Simulation summary

TASK on r2SCAN geometries predicts that F-43m InAs containing 2.8×10²⁰ cm⁻³ of Se_As defects (1.56% of As sites) (periodic array of neutral dopants, at the undoped r2SCAN+rVV10 lattice, no spin-orbit coupling) (remark: not checked against measurements) has an Ω_cell × rms electron–dopant matrix element M_kk′ for k and k′ 0.45 Å⁻¹ apart at 1.25 eV from the band edge of 74 eV Å³.